Computed values

According to r²SCAN, the point defect N(O) (site 5 of 5) in triclinic Li₄TeO₅ [P-1] (1 in 20) has a substitution energy of 5.16 eV.
At the HSE06 level, the point defect C(P) in hexagonal Ga₂AlN₂P [P6₃mc] (1 in 6) shows a substitution energy of 0.56 eV.
At the SG4 level, Pb substituting for Ga in AgZn2GaSe4 [Pm] (1 in 4) (remark: doubtful: it includes the strain energy of another functional's geometry) shows a substitution energy of 0.89 eV.
According to PET-OMat-S (machine-learned potential), the point defect Na(Sr) in orthorhombic Sr₂SnO₄ [Cmce] (1 in 8) has a substitution energy of 3.99 eV.
At the LDA level, the point defect Sc(Ti) in cubic TiMo₃ [Fm-3m] (1 in 8) (remark: doubtful: it includes the strain energy of another functional's geometry) shows a substitution energy of 0.96 eV.
According to PBEsol, the point defect F(S) in rock salt ScS [Fm-3m] (1 in 16) (remark: doubtful) has a substitution energy of -0.39 eV.
According to BEEF-vdW, the point defect Zn(Pt) in tetragonal CrPt₂Au [P4/mmm] (1 in 16) (remark: doubtful: it includes the strain energy of another functional's geometry) has a substitution energy of -0.37 eV.
At the PBEsol level, the point defect Be(Au) (next to 10 Au and 2 Sn) in ζ′-Au₅Sn (1 in 20) shows a substitution energy of 0.38 eV.
According to vdW-DF, the point defect Hf(Sc) in CrB-type ScSi [Cmcm] (1 in 14) (remark: doubtful: it includes the strain energy of another functional's geometry) has a substitution energy of 0.27 eV.
At the TM level, Pd substituting for Pt (4-fold site) in La2IrPt3Si4 [P-4m2] (1 in 12) (remark: doubtful: it includes the strain energy of another functional's geometry) shows a substitution energy of 0.39 eV.
According to r2SCAN+SOC, the point defect Zn(Ga) in hexagonal CaRh₃Ga₂ [P6/mmm] (1 in 12) (remark: doubtful: it includes the strain energy of another functional's geometry) has a substitution energy of 0.92 eV.
According to HSE06, As substituting for In in TiAl3-type Pd3In [I4/mmm] (1 in 8) (remark: doubtful: it includes the strain energy of another functional's geometry) has a substitution energy of 0.94 eV.